cubic Laves phase Cr2Ti
functional: TASK
remark: not checked against measurements
Fermi surface area (both spin channels included): 22.2 Å⁻²
average Fermi velocity: 5.05 ×10⁵ m/s
electronic density of states at the Fermi energy, N(EF): 0.399 states/(eV atom)

Pd2B in Pnnm, #58
functional: RPBE
remark: not checked against measurements
Fermi surface area (both spin channels included): 25.7 Å⁻²
average Fermi velocity: 7.59 ×10⁵ m/s
electronic density of states at the Fermi energy, N(EF): 0.301 states/(eV atom)